{"compound": "calcium monotelluride", "space_group": "No. 194", "system": "uniaxially strained by +1% along [1-100]", "method": "r2SCAN meta-GGA", "mean lateral strain ε_lat [%]": -0.246}
{"compound": "chalcopyrite silver aluminium diselenide", "space_group": "No. 122", "system": "uniaxially strained by +2% along [001]", "method": "r2SCAN meta-GGA", "mean lateral strain ε_lat [%]": -0.789}
{"compound": "CdZn2STe2", "space_group": "No. 119", "system": "uniaxially strained by -3% along [001]", "method": "HSE06 hybrid DFT", "mean lateral strain ε_lat [%]": 1.149}
{"compound": "Hf4TiS6Se4", "space_group": "No. 156", "system": "uniaxially strained by +0.5% along [1-100]", "method": "r2SCAN+D3(BJ)", "mean lateral strain ε_lat [%]": -0.097}